Within r²SCAN, Be3WN4 in Pmn2_1 is found to have a compression modulus of 192 GPa.
Ta9S in P4/nmm was studied in r²SCAN+D4, where its compression modulus equals 126 GPa.
Ba7BiCu4Ir4O24 in P1 was studied in r²SCAN+U, where its compression modulus equals 115 GPa.
Ca3Cd2As4 in C2/m was studied in r²SCAN+rVV10, where its compression modulus equals 53 GPa.
KHf2Zr2N5 in R-3m was studied in r²SCAN+rVV10, where its compression modulus equals 180 GPa.
Measurements on CaTiSiO5 (C2/c) find a bulk modulus of 131.4 GPa (titanite A2/a, isothermal, high-pressure A2/a phase, fit to data above 3.6 GPa, K' fixed at 4, high-pressure X-ray diffraction). titanite (CaTiSiO5) in C2/c was studied in r²SCAN, where its compression modulus equals 136 GPa.
Within r²SCAN, KInNb2B4O12 in Pc is found to have a compression modulus of 37 GPa.
Within r²SCAN, MnOs2 in Cmcm is found to have a compression modulus of 280 GPa.
Within r²SCAN, Ti4Ru3 in R-3 is found to have a compression modulus of 206 GPa.
Within r²SCAN, Ba6Ga2O9 in I4/m is found to have a compression modulus of 74 GPa.
Within r²SCAN, BaPtSb in P213 is found to have a compression modulus of 65 GPa.
Within r²SCAN+rVV10, Cu15Mg6Cd4Sb5O30 in P-1 is found to have a compression modulus of 101 GPa.
Within r²SCAN, NaYbAlH2F4 in P321 is found to have a compression modulus of 54 GPa.
Within r²SCAN+rVV10, ordered RhIn0.8Al0.2 in C2/m is found to have a compression modulus of 185 GPa.
HfTaCN in P6_3mc was studied in r²SCAN, where its compression modulus equals 303 GPa.
Within r²SCAN+rVV10, PbCdI4 in I4_1/a is found to have a compression modulus of 28 GPa.
Hf4Nb8TlSi12Sb8Te4 in Cmmm was studied in r²SCAN+rVV10, where its compression modulus equals 80 GPa.
CsCuHfS3 in Cmcm was studied in r²SCAN, where its compression modulus equals 45 GPa.
Within r²SCAN, Zr9C6As4 in C2/m is found to have a compression modulus of 170 GPa.
Within r²SCAN, MgZnAlO2(BO3) in Pmc2_1 is found to have a compression modulus of 188 GPa.
Within r²SCAN, Ba8Sc3HfTa4O24 in Pm-3m is found to have a compression modulus of 168 GPa.
Within r²SCAN, Rb3GdSc2O6 in P6_322 is found to have a compression modulus of 97 GPa.
Experiment gives HgTe (F-43m) a bulk modulus of 43 GPa (zincblende). HgTe in F-43m was studied in r²SCAN+rVV10, where its compression modulus equals 43 GPa.
Within r²SCAN, Lu3Y3MoSb2 in P-62m is found to have a compression modulus of 68 GPa.